[DFT-r2SCAN] AuCuSnBi (P3m1), (11-20) surface plane, 6.5 Å film: density of states within about 0.2 eV of the Fermi level = 0.523 states/eV per atom
[DFT-PBEsol] L12 PdAu3 (Pm-3m), (111) surface plane, 4.7 Å film (remark: doubtful): density of states within about 0.2 eV of the Fermi level = 0.592 states/eV per atom
[DFT-PBEsol] ZrN, film with its surfaces parallel to the (10-10) planes, about 8 Å thick, with Ta for the outermost Zr: density of states within about 0.2 eV of the Fermi level = 0.330 states/eV per atom
[PBE+D3(BJ)] SnCuO2 (P4mm), 2D slab, 1 layer (remark: doubtful): density of states within about 0.2 eV of the Fermi level = 0.259 states/eV per atom
[DFT-PBEsol] InBP2 (R3m): density of states within about 0.2 eV of the Fermi level = 0.110 states/eV per atom
[DFT (LDA)] Hf2S (P63/mmc): density of states within about 0.2 eV of the Fermi level = 0.425 states/eV per atom
[DFT (LDA)] CoNi2Al3 (P4/mmm), (110) surface plane, 8.0 Å film: density of states within about 0.2 eV of the Fermi level = 0.651 states/eV per atom
[DFT (LDA)] Na3Pb2 (C2/m) (remark: doubtful): density of states within about 0.2 eV of the Fermi level = 0.287 states/eV per atom
[PW91] Mn2As, film with its surfaces parallel to the (100) planes, about 7 Å thick, with Fe for the outermost Mn: density of states within about 0.2 eV of the Fermi level = 0.808 states/eV per atom, spin polarisation near the Fermi level = -14.34 %, largest spin moment on one atom = 3.188 μB
[DFT-PBEsol] Ni2SSe (P-6m2), (11-20) surface, 3.5 Å film: density of states within about 0.2 eV of the Fermi level = 1.023 states/eV per atom
[DFT-PBE] Hf2CN (Pmmn), (010) surface, 4.6 Å film: density of states within about 0.2 eV of the Fermi level = 0.353 states/eV per atom
[DFT-PBEsol] TiWRh2 (P4/mmm), (110) surface plane, 3.9 Å film (remark: doubtful): density of states within about 0.2 eV of the Fermi level = 0.561 states/eV per atom
[DFT (LDA)] Na2MnN2 (P-3m1), (11-20) surface plane, 8.9 Å film: density of states within about 0.2 eV of the Fermi level = 0.337 states/eV per atom, spin polarisation near the Fermi level = -4.43 %, largest spin moment on one atom = 2.438 μB
[DFT (LDA)] ZrSnSe4 (P2/m), 2D slab, 1 layer: density of states within about 0.2 eV of the Fermi level = 0.204 states/eV per atom
[DFT-PBEsol] TiO, film with its surfaces parallel to the (11-20) planes, about 8 Å thick, with Sn for the outermost Ti: density of states within about 0.2 eV of the Fermi level = 0.494 states/eV per atom
[PBE+D3(BJ)] CuClBr (Cm), 2D slab, 5 layers: density of states within about 0.2 eV of the Fermi level = 0.761 states/eV per atom
[DFT-PBE] PdNiSi2 (P21/m), (001) surface plane, 11.7 Å film: density of states within about 0.2 eV of the Fermi level = 0.409 states/eV per atom
[DFT-PBEsol] MnBi (P63/mmc), (10-10) surface plane, 11.2 Å film: density of states within about 0.2 eV of the Fermi level = 0.518 states/eV per atom, spin polarisation near the Fermi level = -4.91 %, largest spin moment on one atom = 3.585 μB
[DFT-r2SCAN] Hf3ZrTi2N6 (C2/m), (100) surface plane, 9.4 Å film: density of states within about 0.2 eV of the Fermi level = 0.392 states/eV per atom
[DFT-PBE] TaN, film with its surfaces parallel to the (10-10) planes, about 8 Å thick: density of states within about 0.2 eV of the Fermi level = 0.381 states/eV per atom
[DFT-PBE] Pb2Si (Imm2), (010) surface plane, 13.9 Å film (remark: doubtful: the cells may differ in a second way, such as a distortion that only some of them made, so their differences needn't come from the stated change): density of states within about 0.2 eV of the Fermi level = 0.324 states/eV per atom
[DFT-PBEsol] Zr2Ir (I4/mcm), (101) surface plane, 6.4 Å film: density of states within about 0.2 eV of the Fermi level = 1.209 states/eV per atom
[DFT-PBE] rutile MoO2 (P42/mnm), (001) surface plane, 6.4 Å film (remark: doubtful: a missing or small moment may come from starting with too little spin, or none): density of states within about 0.2 eV of the Fermi level = 0.314 states/eV per atom
[DFT-PBEsol] CaMnZn2 (P4/nmm), (100) surface plane, 8.1 Å film: density of states within about 0.2 eV of the Fermi level = 0.844 states/eV per atom, largest spin moment on one atom = 0.005 μB
[DFT (LDA)] CoNiAl2, film with its surfaces parallel to the (110) planes, about 10 Å thick: density of states within about 0.2 eV of the Fermi level = 0.612 states/eV per atom, spin polarisation near the Fermi level = 0.81 %, largest spin moment on one atom = 0.029 μB
[DFT-PBE] RuIrNiCu (Pmm2), (110) surface plane, 4.4 Å film: density of states within about 0.2 eV of the Fermi level = 1.381 states/eV per atom
[DFT-PBEsol] Fe2CoNi2 (I4/mmm), (110) surface plane, 5.2 Å film: density of states within about 0.2 eV of the Fermi level = 1.315 states/eV per atom, spin polarisation near the Fermi level = -65.16 %, largest spin moment on one atom = 2.884 μB
[DFT-PBEsol] C54 TiSi2 (Fddd), (001) surface plane, 10.7 Å film: density of states within about 0.2 eV of the Fermi level = 0.575 states/eV per atom
[DFT-PBEsol] fcc Co, (110) surface plane, 3.7 Å film: density of states within about 0.2 eV of the Fermi level = 1.516 states/eV per atom, spin polarisation near the Fermi level = -80.49 %, largest spin moment on one atom = 1.876 μB
[DFT-PBE] alpha-Zr (P63/mmc), (10-11) surface, 12.1 Å film: density of states within about 0.2 eV of the Fermi level = 1.408 states/eV per atom
[PBE+D3(BJ)] CuScAsCl (R3m), 2D slab, 1 layer: density of states within about 0.2 eV of the Fermi level = 0.684 states/eV per atom, spin polarisation near the Fermi level = 22.13 %, largest spin moment on one atom = 0.251 μB
[DFT-PBE] B20 MnSi (P213), (001) surface plane, 9.0 Å film: density of states within about 0.2 eV of the Fermi level = 0.553 states/eV per atom, spin polarisation near the Fermi level = -35.12 %, largest spin moment on one atom = 2.668 μB